Calculated properties

Within DD-PBE0 on HSE06 geometries, the iron interstitial (Fe(i)) in β-Si3N4 (No. 176) (charge -2, spin 1, about Cs symmetry, nucleus: Si with 4 N at 1.71 to 1.74 Å, 3.69 Å from the atom with the most spin, mean of 2 alike) (remark: the isotropic part lacks core polarization) is found to have an isotropic part of the ²⁹Si hyperfine tensor of 9.54 MHz and an axial spin-dipolar term b of the ²⁹Si A-tensor (A∥ = a_iso + 2b) of -0.39 MHz.